scalar-relativistic CCSD(T) predicts that a pair of neutral Cl and Tc atoms in vacuum (zero of energy at infinitely separated atoms, lowest electronic state obtained) (remark: not checked against measurements; less sure, as one determinant describes the pair poorly) has an interaction energy (2 Å apart) of -2.638 eV.

scalar-relativistic r²SCAN gives a pair of neutral Ga and Nb atoms in vacuum (zero of energy at infinitely separated atoms, lowest electronic state obtained) (remark: not checked against measurements) an interaction energy (0.7 Å apart) of 594.9 eV, an interaction energy (0.8 Å apart) of 352.2 eV, an interaction energy (0.9 Å apart) of 219.5 eV, an interaction energy (1 Å apart) of 140.6 eV, an interaction energy (1.1 Å apart) of 90.99 eV and an interaction energy (1.2 Å apart) of 59.08 eV.

scalar-relativistic CCSD(T) predicts that a pair of neutral B and Ta atoms in vacuum (zero of energy at infinitely separated atoms, lowest electronic state obtained) (remark: not checked against measurements; lacks spin-orbit coupling, which matters here; less sure, as one determinant describes the pair poorly) has an interaction energy (1.3 Å apart) of 7.428 eV and an interaction energy (1.4 Å apart) of 3.251 eV.

scalar-relativistic ωB97M-V gives a pair of neutral Ag and I atoms in vacuum (zero of energy at infinitely separated atoms, lowest electronic state obtained) (remark: not checked against measurements) an interaction energy (1.4 Å apart) of 46.47 eV, an interaction energy (1.5 Å apart) of 29.54 eV, an interaction energy (1.6 Å apart) of 18.44 eV, an interaction energy (1.8 Å apart) of 6.139 eV, an interaction energy (2 Å apart) of 0.646 eV and an interaction energy (2.2 Å apart) of -1.712 eV.

scalar-relativistic LDA predicts that a pair of neutral Zn and As atoms in vacuum (zero of energy at infinitely separated atoms, lowest electronic state obtained) (remark: not checked against measurements) has an interaction energy (2 Å apart) of -0.362 eV, an interaction energy (2.2 Å apart) of -0.695 eV and an interaction energy (2.4 Å apart) of -0.716 eV.

scalar-relativistic Hartree-Fock predicts that an isolated pair of neutral Ar and Se atoms (lowest electronic state found, relative to the separate atoms) (remark: not checked against measurements) has an interaction energy (0.5 Å apart) of 1189.5 eV, an interaction energy (0.6 Å apart) of 659.4 eV, an interaction energy (0.7 Å apart) of 401.9 eV, an interaction energy (0.8 Å apart) of 263.3 eV, an interaction energy (0.9 Å apart) of 176.9 eV and an interaction energy (1 Å apart) of 119.2 eV.

scalar-relativistic MP2 gives an isolated pair of neutral Rh and Ag atoms (lowest electronic state found, relative to the separate atoms) (remark: not checked against measurements) an interaction energy (1 Å apart) of 214.5 eV, an interaction energy (1.1 Å apart) of 137.6 eV, an interaction energy (1.2 Å apart) of 88.64 eV, an interaction energy (1.3 Å apart) of 57.23 eV, an interaction energy (1.4 Å apart) of 35.59 eV and an interaction energy (1.5 Å apart) of 22.16 eV.

scalar-relativistic PBE0 gives a pair of neutral Se and Re atoms in vacuum (zero of energy at infinitely separated atoms, lowest electronic state obtained) (remark: not checked against measurements; lacks spin-orbit coupling, which matters here) an interaction energy (1 Å apart) of 199.2 eV, an interaction energy (1.1 Å apart) of 125.9 eV, an interaction energy (1.2 Å apart) of 80.03 eV, an interaction energy (1.3 Å apart) of 50.27 eV, an interaction energy (1.4 Å apart) of 30.51 eV and an interaction energy (1.5 Å apart) of 17.75 eV.

scalar-relativistic r²SCAN gives a pair of neutral Hf and Os atoms in vacuum (zero of energy at infinitely separated atoms, lowest electronic state obtained) (remark: not checked against measurements) an interaction energy (1 Å apart) of 263.0 eV.

scalar-relativistic ωB97M-V gives an isolated pair of neutral La and Hf atoms (lowest electronic state found, relative to the separate atoms) (remark: not checked against measurements) an interaction energy (0.4 Å apart) of 8573.9 eV, an interaction energy (0.45 Å apart) of 5906.9 eV, an interaction energy (0.5 Å apart) of 4211.7 eV, an interaction energy (0.6 Å apart) of 2292.4 eV, an interaction energy (0.7 Å apart) of 1304.8 eV and an interaction energy (0.8 Å apart) of 772.5 eV.

scalar-relativistic ωB97M-V gives a pair of neutral K and Ge atoms in vacuum (zero of energy at infinitely separated atoms, lowest electronic state obtained) (remark: not checked against measurements) an interaction energy (0.5 Å apart) of 1157.0 eV, an interaction energy (0.6 Å apart) of 626.7 eV, an interaction energy (0.7 Å apart) of 371.1 eV, an interaction energy (0.8 Å apart) of 236.7 eV, an interaction energy (0.9 Å apart) of 157.2 eV and an interaction energy (1 Å apart) of 105.6 eV.

scalar-relativistic ωB97M-V predicts that an isolated pair of neutral In and Hf atoms (lowest electronic state found, relative to the separate atoms) (remark: not checked against measurements) has an interaction energy (0.4 Å apart) of 7875.5 eV, an interaction energy (0.45 Å apart) of 5425.2 eV, an interaction energy (0.5 Å apart) of 3833.0 eV, an interaction energy (0.6 Å apart) of 2068.7 eV, an interaction energy (0.7 Å apart) of 1183.4 eV and an interaction energy (0.8 Å apart) of 693.9 eV.